{"compound": "La₄CuO₇ (lanthanum copper oxide)", "space_group": "C2/m, No. 12", "method": "MGGAC", "density of states within about 0.4 eV of the Fermi level [states/eV per atom]": 0.063}